First-principles data

## Sr2Mg2PdPtSi4 in C222, +1.5% biaxial strain in the (100) plane
LDA results
volume: 19.1 Å³ per atom